DFT results

When a Si dangling bond (backed by two O and one Si) with added Br near the interface of SiO2 on Si0.75Ge0.25(110) strained to Si (d_int = 1.4 Å (in a-SiO2, from interface #1)) is calculated with r2SCAN (remark: one site in one model; the site was built around H, so may be tight; a lower structure may be missing; not checked against measurements), the passivation energy referenced to molecular Br2 (negative = exothermic, EF at mid-gap of Si0.75Ge0.25) is -2.19 eV and the passivation ΔE (exothermic negative) for reaction with HBr giving off 1/2 H2, Fermi level at gap center of Si0.75Ge0.25 is -1.65 eV.